orthorhombic CsPbBr₃ (Pnma) by HSE06@PBE => theoretical direct band gap 3.754 eV
CoNi5Ti (I4mm) by PET-OMat-S (machine-learned potential) (remark: without LO-TO splitting) => highest-frequency Γ mode without LO–TO splitting 274 cm^-1
CdZn₅SSe₅ (P3m1), under uniaxial strain of -1.6% in the [11-20] direction by MACE-MPA-0 (machine-learned potential) => V/N 24 Å³ per atom
SbTeSe₄ (P2/m) by PET-OMAD-S (machine-learned potential) (remark: doubtful: it includes the strain energy of another functional's geometry) => energy difference ΔE with respect to the C2/c ordered configuration -0.350 meV atom⁻¹